Calculations on In2SeS (R3m) with PBE0@PBE yield a calculated min. direct gap of 1.533 eV.
With DFT-LDA, we obtain for a (001) film of AlTaO4 (about 10 Å thick, with Te for the outermost O) an E_vac − E_CBM of 4.58 eV.
With DFT (PBEsol), we obtain for GaAl3Sc4O12 (R3) (remark: doubtful) a conduction-band effective mass of 1.50 m_e.
With DFT (PBE), we obtain for CrTiHf4C2N4 (Amm2) (remark: doubtful: it includes the strain energy of another functional's geometry) an alloy formation enthalpy from the I4mm parent compounds Hf2TiCN2 and Hf2CrCN2 of 4.061 meV atom⁻¹.
With DFT (PBE), we obtain for Pt4LiNa (F-43m) (remark: doubtful) a density of states N(E) averaged over approximately E_F ± 0.4 eV of 0.403 states/eV per atom.
With DFT (PBEsol), we obtain for the (100) FeB-type HfSi surface (6.8 Å film) an avg. NN distance r_NN of 2.520 Å, a geometric slab thickness excluding atomic radii of 5.189 Å and a minimum atomic pair distance r_min of 2.413 Å.
Calculations on the (110) SrSi2 surface (I41/amd) (7.7 Å film) with DFT-LDA yield a surface energy σ of 0.89 J m-2.
Calculations on the (10-10) surface of Hf2S (P63/mmc) (11.6 Å film) with DFT-LDA yield an electron work function of 4.11 eV.
With PET-OMAD-S (machine-learned potential), we obtain for BeZr5 (R32) a Θ_D (elastic) of 244.0 K.
With PBE+D3(BJ), we obtain for a nanosheet of Al2PCl (Pmn21) (2 layers) a cleavage energy E_cl of 0.15 J m-2.
With DFT (PBE), we obtain for kieserite-type MgH2SeO5 (C2/c) a cell length a of 6.995 Å, a lattice constant b of 8.300 Å and a c of 7.755 Å.
With DFT (PBEsol), we obtain for NiFeMn2 (P4/mmm) a bulk modulus K of 191 GPa.
Calculations on Sb on the Se site (site 5 of 7) in Al8Se7S (Pm) (1 in 14) with r2SCAN+D3(BJ) yield a substitutional energy of 3.04 eV.
Calculations on the neutral Cl vacancy in TiZrBr3Cl3 (P31m) (24-atom cell) with DFT-LDA yield a density of states N(E) averaged over approximately E_F ± 0.4 eV of 0.500 states/eV per atom, a degree of spin polarisation around E_F of 54.16 %, a net spin magnetization integrated over the cell of 1.92 μB and a largest atomic spin magnetic moment of 0.655 μB.
Calculations on CoRuGeSi (P21) with DFT (PBEsol) yield an atomic volume of 12.5 A^3/atom.
With PBE+D3(BJ), we obtain for the neutral Cl vacancy (site 2 of 3) in Mg2Cl3Br (P3m1) (24-atom cell) a mean outward NN displacement Δr around the defect of -0.048 Å and a greatest distance moved by any host atom of 0.051 Å.